DFT results

| Compound | Space group | Case | Method | Result |
|---|---|---|---|---|
| A15 Mo3Os | Pm-3n | neutral Os vacancy, 32-atom cell | r²SCAN | density of states within about 0.4 eV of the Fermi level 0.927 states/eV per atom |
| MgCu2-type BaPd2 | - | Pt replacing Pd, 1 in every 16 substituted | PBEsol | substitution energy -0.3 eV |
| InAlPAs | No. 160 | - | PBEsol | lattice constant a 4.080 Å; lattice constant c 40.05 Å; density 4.274 g/cm³; mean distance to the nearest neighbour 2.452 Å; shortest distance between two atoms 2.355 Å |
| Mo2Re | No. 69 | - | PET-OMAD-S (machine-learned potential) | bulk modulus 291 GPa |